| Compound | Case | Functional | Remark | Result |
|---|---|---|---|---|
| interstitial H$_2$ molecule in 3:1:1 amorphous In-Ga-Zn oxide (ratio In:Ga:Zn) | mean over near-void sites | HSE06 | a learned potential made the glass; not checked against measurements | lowest single-hop barrier (charge 0, from H2 to one H on metal and a hydroxyl) 0.56 eV; lowest single-hop barrier (charge 0, H2 moves to another place) 1.07 eV |
| t-phase ZrO$_2$ (P42/nmc) with 6.25% Be (cation-site basis) and 3.12% compensating O vacancies (O-site basis) | fully relaxed, single Zr$_{30}$Be$_2$O$_{62}$ SQS | HSE06 on r2SCAN+rVV10 geometries | not checked against measurements | highest filled level relative to the polar Pca21 phase's (aligned at the anions) -0.07 eV; lowest empty level relative to the polar Pca21 phase's (aligned at the anions) 0.38 eV |
| gas-phase dissociation NHtBu⁻ → NtBu⁻ + H | parent molecule: tert-butylaminyl radical | ωB97M-V//ωB97X-D3(BJ) | not checked against measurements | dissociation energy at 0 K 4.10 eV |
| the gas-phase reaction Ti(N(CH3)2)4 + C6H5OH → Ti(OC6H5)(N(CH3)2)3 + HN(CH3)2 | second reactant: a molecular model of a phenolic hydroxyl; surface modeled: an oxidised carbon mask, or a resist | ωB97M-V//ωB97X-D3(BJ) | not checked against measurements | activation enthalpy at 298 K (from separated reactants, singlet path) -21.7 kJ/mol |